Computed values

[DFT (r2SCAN)] srilankite O6Ti2Zr: ΔH_f = -3.5 eV atom⁻¹
[hybrid DFT (HSE06)] BFO3Zr (Pmma, #51): ΔH_f = -3.2 eV atom⁻¹
[DFT (r2SCAN)] AgScS2 (silver scandium sulfide) (R-3m, #166): ΔH_f = -1.4 eV atom⁻¹
[r2SCAN+rVV10] LiAlO2 (P4/nmm): ΔH_f = -2.9 eV atom⁻¹ [experiment: LiAlO2 (phase not stated): formation enthalpy = -1188.7 kJ/mol (298 K)]
[DFT (r2SCAN)] Ti2Mo3H2 (titanium molybdenum hydride) (I4/mmm, #139): ΔH_f = -0.2 eV atom⁻¹
[DFT (r2SCAN)] LiRu2Si2 (lithium ruthenium silicide) (I4/mmm, #139): ΔH_f = -0.4 eV atom⁻¹
[DFT (r2SCAN)] NaTlBa2Te4 (sodium thallium barium telluride) (I-42m, #121): ΔH_f = -1.3 eV atom⁻¹
[r2SCAN+rVV10] Y2SnC (yttrium tin carbide) (P6_3/mmc, #194): ΔH_f = -0.7 eV atom⁻¹
[DFT (r2SCAN)] O6Rb2SbTa (Fm-3m, #225): ΔH_f = -2.2 eV atom⁻¹
[r2SCAN+rVV10] 2H-AlCuO2 (P6_3/mmc, #194): ΔH_f = -2.3 eV atom⁻¹
[rev-vdW-DF2] defect chalcopyrite Al2CdSe4 (I-4, #82): ΔH_f = -0.8 eV atom⁻¹
[DFT (r2SCAN)] CsTaWO6 (cesium tantalum tungsten oxide) (P4_1, #76): ΔH_f = -2.7 eV atom⁻¹